First-principles data

We ran r2SCAN on RbBa2OsO6 [P21/c] and found that its E_f is -2.08 eV per atom. When GdMn12 [Imm2, orthorhombic] is calculated with r2SCAN, the unscreened free-carrier plasma energy ħω_p is 1.20 eV, the smallest eigenvalue of the unscreened plasma frequency tensor is 0.80 eV, the lowest plasmon energy is 13.14 eV, the solar-weighted absorptance of an optically thick sample is 47 %, the visible light transmission (VLT) through a 10 nm film is 28 % and the width of the hyperbolic region is 0.00 eV.